Computed values

HSE predicts that NaBaSrO₆At in F4̄3m (remark: doubtful: the cell and its end members may not have kept one structure) has an energy of mixing from NaBa2O6At and NaSr2O6At in the Fm-3m structure of 4.625 meV/atom.